Simulation summary

| Compound | Space group | Case | Functional | Remark | Result |
|---|---|---|---|---|---|
| orthorhombic SrCa₂ONF | Pnma, no. 62 | - | HSE06 | - | volume per atom 16 Å3/atom |
| MgBeTe2 | I-42d | - | HSE06 | - | calculated smallest direct gap 2.85 eV; calculated E_g (with SOC) 2.57 eV |
| orthorhombic RuTeSe | Pbca, no. 61 | - | r2SCAN | - | enthalpy of formation -0.4 eV atom⁻¹ |
| BaSc2Zr2C3 | P21/m | - | PBEsol | - | magnetic moment per atom 0.0 μ_B/atom |
| orthorhombic Mg₂VN₃ | Cmc2₁, no. 36 | - | r²SCAN+rVV10 | - | volume per atom 12 Å3/atom |
| rhombohedral Ba₃Pd₇B₂ | R3̄m, no. 166 | - | r2SCAN | - | magnetic moment per atom 0.0 μ_B/atom |
| trigonal SrNiTeO₆ | P312, no. 149 | - | DD-RSH-CAM with spin-orbit coupling | - | calculated energy gap 4.8 eV |
| tetragonal Ca₄ThB₁₀C₁₀ | P4/m, no. 83 | - | r2SCAN | - | shear modulus μ 105 GPa; modulus of elasticity 259 GPa |
| trigonal BeB₂N₂ | P3m1, no. 156 | - | r2SCAN | - | magnetic moment per atom 0.0 μ_B/atom |
| Ruddlesden–Popper Sr₃Ti₂O₇ | I4/mmm, no. 139 | Cu in an interstitial position | the study of a defect (r²SCAN, against HSE06's band edges) | - | defect formation enthalpy at mid-gap E_F under the growth conditions most favourable to the defect 2.17 eV; copper interstitial defect formation energy relative to the pure element, with the Fermi level at midgap 2.17 eV |
| monoclinic BiTaO₅ | Cc, no. 9 | - | r2SCAN | - | B_0 115 GPa |
| monoclinic NaNb₃O₈ | P2₁/m, no. 11 | - | r²SCANh | - | enthalpy of formation -2.8 eV atom⁻¹ |
| monoclinic Na₃Li₄SrAg₂Mg₂Te₈ | C2, no. 5 | - | r2SCAN | - | shear modulus μ 12 GPa; modulus of elasticity 31 GPa |
| tetragonal K₂Zn₁₃Te₁₄ | P4̄m2, no. 115 | - | r²SCAN+rVV10 | - | volume per atom 29 Å3/atom |
| La3Ga5NbO14 | C2 | - | r2SCAN | the magnetic order is undecided | magnetic moment per atom 0.0 μ_B/atom |
| orthorhombic Zn₃CrN₄ | Pmn2₁, no. 31 | - | HSE06 | - | calculated energy gap 2.1 eV |